Computed values

* YZn contact to GaN (000$\bar{1}$): r2SCAN with HSE06 band edges (remark: this method failed its lab check) Schottky barrier Φ$_{n}$ 0.92 eV, Schottky barrier Φ$_{p}$ 2.24 eV
* amorphous Sc0.9Si0.1O1.55 on Ge: r2SCAN with hybrid band edges (remark: a learned potential made the glass; this method failed its lab check) conduction-band offset ΔE$_{c}$ (Sc$_{0.9}$Si$_{0.1}$O$_{1.55}$ relative to Ge) 2.88 eV, valence-band offset ΔE$_{v}$ (hole barrier) 2.667 eV
* RuSb contact to Ge (111): r2SCAN with HSE06 band edges (remark: this method failed its lab check) Schottky barrier Φ$_{n}$ 0.71 eV, Schottky barrier Φ$_{p}$ -0.06 eV
* NiSb2 on diamond(111): r2SCAN with HSE06 band edges (remark: this method failed its lab check) Schottky barrier Φ$_{n}$ 4.04 eV, Schottky barrier Φ$_{p}$ 1.26 eV